DFT results

Calculations on the reaction O-Hf(NEtMe)3* + MeOH → O-Hf(NEtMe)2(OMe)* + HNEtMe (co-reactant's ligand exchange; following O-H* + Hf(NEtMe)4 → O-Hf(NEtMe)3* + HNEtMe; the grafted Hf is bonded to one O and one OH of the surface) on alpha-cristobalite SiO2 (101) surface, single silanol coverage 4.9 /nm² (1.63 nm² cell) with r2SCAN+rVV10 yield a lower bound on the magnitude of the imaginary frequency at the transition state of 571 cm⁻¹.